According to DFT-PBEsol, TiWN [#8] has a density of states N(E) averaged over approximately E_F ± 0.2 eV of 0.368 states/eV per atom.